{"formula": "WMo2Cr", "sg": "P4/mmm", "xc": "DFT-r2SCAN", "mean atoms-in-molecules (AIM) charge on W [e]": -0.13, "mean atoms-in-molecules (AIM) charge on Mo [e]": -0.05, "mean atoms-in-molecules (AIM) charge on Cr [e]": 0.24}
{"formula": "Co3Al4", "sg": "R-3m", "xc": "DFT-r2SCAN", "mean atoms-in-molecules (AIM) charge on Co [e]": -2.13, "mean atoms-in-molecules (AIM) charge on Al [e]": 1.60}
{"formula": "C22H24N4O10", "sg": "P-1", "xc": "r2SCAN+rVV10", "mean atoms-in-molecules (AIM) charge on C [e]": 0.53, "mean atoms-in-molecules (AIM) charge on H [e]": 0.18, "mean atoms-in-molecules (AIM) charge on O [e]": -1.24, "mean atoms-in-molecules (AIM) charge on N [e]": -0.90}
{"formula": "Ba6Sb2NSe", "sg": "P21/c", "xc": "r2SCAN+rVV10", "mean atoms-in-molecules (AIM) charge on Ba [e]": 1.21, "mean atoms-in-molecules (AIM) charge on Sb [e]": -1.96, "mean atoms-in-molecules (AIM) charge on N [e]": -1.89, "mean atoms-in-molecules (AIM) charge on Se [e]": -1.49}
{"formula": "Nb2W3Mo4", "sg": "P-3m1", "xc": "DFT-r2SCAN", "mean atoms-in-molecules (AIM) charge on Nb [e]": 0.78, "mean atoms-in-molecules (AIM) charge on W [e]": -0.30, "mean atoms-in-molecules (AIM) charge on Mo [e]": -0.16}
{"formula": "Y2AtBr2", "sg": "C2/m", "xc": "r2SCAN+rVV10", "mean atoms-in-molecules (AIM) charge on Y [e]": 1.12, "mean atoms-in-molecules (AIM) charge on At [e]": -0.65, "mean atoms-in-molecules (AIM) charge on Br [e]": -0.79}
{"formula": "Y3GaTe6", "sg": "Cmc21", "xc": "r2SCAN+rVV10", "mean atoms-in-molecules (AIM) charge on Y [e]": 1.85, "mean atoms-in-molecules (AIM) charge on Ga [e]": 0.70, "mean atoms-in-molecules (AIM) charge on Te [e]": -1.04}
{"formula": "Y2RuCu", "sg": "P4/mmm", "xc": "DFT-r2SCAN", "mean atoms-in-molecules (AIM) charge on Y [e]": 1.51, "mean atoms-in-molecules (AIM) charge on Ru [e]": -1.79, "mean atoms-in-molecules (AIM) charge on Cu [e]": -1.24}
{"formula": "Mg2Pt3Ge2", "sg": "R3m", "xc": "DFT-r2SCAN", "mean atoms-in-molecules (AIM) charge on Mg [e]": 1.64, "mean atoms-in-molecules (AIM) charge on Pt [e]": -1.28, "mean atoms-in-molecules (AIM) charge on Ge [e]": 0.28}
{"formula": "La4Co3Ga16", "sg": "P4/mmm", "xc": "DFT-r2SCAN", "mean atoms-in-molecules (AIM) charge on La [e]": 1.28, "mean atoms-in-molecules (AIM) charge on Co [e]": -0.47, "mean atoms-in-molecules (AIM) charge on Ga [e]": -0.23}
{"formula": "La2IrPt", "sg": "P21/m", "xc": "DFT-r2SCAN", "mean atoms-in-molecules (AIM) charge on La [e]": 1.46, "mean atoms-in-molecules (AIM) charge on Ir [e]": -1.53, "mean atoms-in-molecules (AIM) charge on Pt [e]": -1.39}
{"formula": "Rb3KTh2Se6", "sg": "C2/m", "xc": "r2SCAN+rVV10", "mean atoms-in-molecules (AIM) charge on Rb [e]": 0.80, "mean atoms-in-molecules (AIM) charge on K [e]": 0.79, "mean atoms-in-molecules (AIM) charge on Th [e]": 2.24, "mean atoms-in-molecules (AIM) charge on Se [e]": -1.28}
{"formula": "NbV3Ga2", "sg": "C2/m", "xc": "DFT-r2SCAN", "mean atoms-in-molecules (AIM) charge on Nb [e]": 0.43, "mean atoms-in-molecules (AIM) charge on V [e]": 0.39, "mean atoms-in-molecules (AIM) charge on Ga [e]": -0.79}
{"formula": "Cu3Pt3Te8", "sg": "R-3m", "xc": "r2SCAN+rVV10", "mean atoms-in-molecules (AIM) charge on Cu [e]": 0.21, "mean atoms-in-molecules (AIM) charge on Pt [e]": -0.38, "mean atoms-in-molecules (AIM) charge on Te [e]": 0.06}
{"formula": "Co2(SO4)3", "sg": "P-1", "xc": "r2SCAN+U", "mean atoms-in-molecules (AIM) charge on Co [e]": 1.91, "mean atoms-in-molecules (AIM) charge on S [e]": 4.13, "mean atoms-in-molecules (AIM) charge on O [e]": -1.35}
{"formula": "CuBrCl", "sg": "Cm", "xc": "r2SCAN+U+rVV10", "mean atoms-in-molecules (AIM) charge on Cu [e]": 0.90, "mean atoms-in-molecules (AIM) charge on Br [e]": -0.38, "mean atoms-in-molecules (AIM) charge on Cl [e]": -0.52}
{"formula": "MnOF", "sg": "Pm", "xc": "r2SCAN+U", "mean atoms-in-molecules (AIM) charge on Mn [e]": 1.91, "mean atoms-in-molecules (AIM) charge on O [e]": -1.13, "mean atoms-in-molecules (AIM) charge on F [e]": -0.77}
{"formula": "CsCl2", "sg": "I4/mmm", "xc": "r2SCAN+rVV10", "mean atoms-in-molecules (AIM) charge on Cs [e]": 0.87, "mean atoms-in-molecules (AIM) charge on Cl [e]": -0.43}
{"formula": "Ba2MgZn4Ge3", "sg": "P-4m2", "xc": "DFT-r2SCAN", "mean atoms-in-molecules (AIM) charge on Ba [e]": 1.20, "mean atoms-in-molecules (AIM) charge on Mg [e]": 1.36, "mean atoms-in-molecules (AIM) charge on Zn [e]": -0.25, "mean atoms-in-molecules (AIM) charge on Ge [e]": -0.92}
{"formula": "TaNbSb4", "sg": "Cm", "xc": "DFT-r2SCAN", "mean atoms-in-molecules (AIM) charge on Ta [e]": 0.99, "mean atoms-in-molecules (AIM) charge on Nb [e]": 0.94, "mean atoms-in-molecules (AIM) charge on Sb [e]": -0.48}
{"formula": "BaAm2S4", "sg": "Pnma", "xc": "r2SCAN+rVV10", "mean atoms-in-molecules (AIM) charge on Ba [e]": 1.47, "mean atoms-in-molecules (AIM) charge on Am [e]": 1.75, "mean atoms-in-molecules (AIM) charge on S [e]": -1.24}
{"formula": "Mg5Ga2", "sg": "C2/c", "xc": "DFT-r2SCAN", "mean atoms-in-molecules (AIM) charge on Mg [e]": 1.39, "mean atoms-in-molecules (AIM) charge on Ga [e]": -3.47}
{"formula": "Rb2CoMnS4", "sg": "Fddd", "xc": "r2SCAN+rVV10", "mean atoms-in-molecules (AIM) charge on Rb [e]": 0.83, "mean atoms-in-molecules (AIM) charge on Co [e]": 0.86, "mean atoms-in-molecules (AIM) charge on Mn [e]": 1.14, "mean atoms-in-molecules (AIM) charge on S [e]": -0.91}
{"formula": "Nd3Os", "sg": "Pnma", "xc": "DFT-r2SCAN", "mean atoms-in-molecules (AIM) charge on Nd [e]": 0.82, "mean atoms-in-molecules (AIM) charge on Os [e]": -2.47}
{"formula": "TlIn2SnBr5", "sg": "Cmc21", "xc": "r2SCAN+rVV10", "mean atoms-in-molecules (AIM) charge on Tl [e]": 0.66, "mean atoms-in-molecules (AIM) charge on In [e]": 0.73, "mean atoms-in-molecules (AIM) charge on Sn [e]": 1.18, "mean atoms-in-molecules (AIM) charge on Br [e]": -0.66}
{"formula": "Ca5Sn", "sg": "Cmmm", "xc": "DFT-r2SCAN", "mean atoms-in-molecules (AIM) charge on Ca [e]": 0.58, "mean atoms-in-molecules (AIM) charge on Sn [e]": -2.75}
{"formula": "Y2Mn17C2", "sg": "P1", "xc": "DFT-r2SCAN", "mean atoms-in-molecules (AIM) charge on Y [e]": 1.72, "mean atoms-in-molecules (AIM) charge on Mn [e]": -0.01, "mean atoms-in-molecules (AIM) charge on C [e]": -1.65}
{"formula": "Er3CrS6", "sg": "Pnnm", "xc": "DFT-r2SCAN", "mean atoms-in-molecules (AIM) charge on Er [e]": 1.96, "mean atoms-in-molecules (AIM) charge on Cr [e]": 1.42, "mean atoms-in-molecules (AIM) charge on S [e]": -1.22}
{"formula": "Ba3PtZn3", "sg": "C2/m", "xc": "DFT-r2SCAN", "mean atoms-in-molecules (AIM) charge on Ba [e]": 1.08, "mean atoms-in-molecules (AIM) charge on Pt [e]": -1.44, "mean atoms-in-molecules (AIM) charge on Zn [e]": -0.60}
{"formula": "Cs4KHg3F12", "sg": "Im-3m", "xc": "DFT-r2SCAN", "mean atoms-in-molecules (AIM) charge on Cs [e]": 0.93, "mean atoms-in-molecules (AIM) charge on K [e]": 0.89, "mean atoms-in-molecules (AIM) charge on Hg [e]": 1.39, "mean atoms-in-molecules (AIM) charge on F [e]": -0.73}
{"formula": "Na2AgTiF8", "sg": "Cmmm", "xc": "DFT-r2SCAN", "mean atoms-in-molecules (AIM) charge on Na [e]": 0.91, "mean atoms-in-molecules (AIM) charge on Ag [e]": 1.29, "mean atoms-in-molecules (AIM) charge on Ti [e]": 2.55, "mean atoms-in-molecules (AIM) charge on F [e]": -0.71}
{"formula": "KTm2Cu3Se5", "sg": "Cmcm", "xc": "DFT-r2SCAN", "mean atoms-in-molecules (AIM) charge on K [e]": 0.83, "mean atoms-in-molecules (AIM) charge on Tm [e]": 1.87, "mean atoms-in-molecules (AIM) charge on Cu [e]": 0.35, "mean atoms-in-molecules (AIM) charge on Se [e]": -1.12}